When SiH₃Cl* on Si-terminated CoSi₂(111) precovered by CH₂CHCH₂* at 6.3 nm⁻² (1.12 nm² cell) is calculated with rev-vdW-DF2 (remark: the surface itself rearranges; the search may have missed a lower arrangement of the layer), the Si–H bond length in the adsorbate is 1.49 Å and the Si–Cl bond length in the adsorbate is 2.07 Å.